Within r²SCAN, TiCuSb (Cmcm) is found to have a volume of 17 Å³ per atom. Within r²SCAN, CuAu₇ (R3m) is found to have a volume of 17 Å³ per atom. Fe₃VO₆ (Cm) was studied in r2SCAN+U+rVV10, where its volume equals 11 Å³ per atom. Within r²SCAN, Ti₂AlC MAX phase is found to have a volume of 14 Å³ per atom. Within r²SCAN, Fe8Ga3Al (Immm) is found to have a volume of 12 Å³ per atom. Within r²SCAN, EuCuOSe (P4/nmm) is found to have a volume of 18 Å³ per atom. Within r2SCAN+rVV10, Cu2ZnTcO6 (P1) is found to have a volume of 10 Å³ per atom. Within r²SCAN, Y₄Hf₃O₁₂ (P1̄) is found to have a volume of 13 Å³ per atom.